B2 Co2 La1 (space group I4/mmm), uniaxially strained by +3% along [001]
functional: CHGNet 0.3.0 (machine-learned potential)
lowest zone-center optical phonon frequency (negative if imaginary): 76.47 cm-1

gamma-TiAl (space group P4/mmm), at 6 GPa
functional: GGA-PBEsol
remark: without LO-TO splitting
highest optical phonon frequency at Γ: 339 cm-1

sodium indate (NaInO2) (space group R-3m)
functional: PBE0@PBE
computed Eg: 4.23 eV
observed: band gap = 3.9 eV (powder)

FeSi-type PdAl
functional: DFT-LDA
computed Eg: 0.00 eV